DFT results

r2SCAN+rVV10 predicts that Rb3Ac2PuTe6 (C2/m) has a magnetization M of 0.4 μB per atom.